rSCAN gives the (11-20) NaRhS2 surface (P-3m1, No. 164) (7.2 Å slab) (remark: doubtful: it includes the strain energy of another functional's geometry) a surface energy σ of 1.08 J/m^2.
rVV10 predicts that the (001) Pd4Ag surface (Immm, No. 71) (20.8 Å slab) (remark: doubtful: it includes the strain energy of another functional's geometry) has a surface energy σ of 1.89 J/m^2.
DFT-HSE06 gives the (110) TiVO4 surface (I41md, No. 109) (11.4 Å slab) (remark: doubtful: it includes the strain energy of another functional's geometry) a surface energy σ of 0.56 J/m^2.
DFT-HSE06 predicts that the (100) CrB-type vanadium monoboride surface (7.5 Å slab) (remark: doubtful: it includes the strain energy of another functional's geometry) has a surface energy σ of 4.88 J/m^2.